r2SCAN+D4 run on TeS2 [C2] finished: bulk modulus = 17 GPa
r2SCAN meta-GGA run on CoRhSi [Pnma, #62] finished: bulk modulus = 222 GPa
r2SCAN+rVV10 run on Bi₂Ca₃O [Cmcm, #63] finished: bulk modulus = 46 GPa
r2SCAN meta-GGA run on Be₇NiPd₈ [Pm3̄m, #221] finished: bulk modulus = 189 GPa
r2SCAN+U run on Mn₂O₆Ti [P2₁, #4] finished: bulk modulus = 198 GPa
r2SCAN meta-GGA run on FO₉Se₂YZr₅ [Pmm2, #25] finished: bulk modulus = 78 GPa
r2SCAN+U run on Cu₄FeO₆Ti [C2/m, #12] finished: bulk modulus = 118 GPa
r2SCAN meta-GGA run on Ge₃N₄ [P4̄3m, #215] finished: bulk modulus = 174 GPa; vs expt.: Ge3N4 (γ, spinel, Fd-3m): bulk modulus = 295 GPa (equation of state)
r2SCAN meta-GGA run on FeMn₃NbTi [P6₃mc, #186] finished: bulk modulus = 132 GPa
r2SCAN meta-GGA run on FeMn [Imma, #74] finished: bulk modulus = 109 GPa
r2SCAN meta-GGA run on NaNb₆O₃₆Sr₃Te₃W₃ [P3̄m1, #164] finished: bulk modulus = 83 GPa
r2SCAN+U run on CoO₃Tc [R3̄, #148] finished: bulk modulus = 183 GPa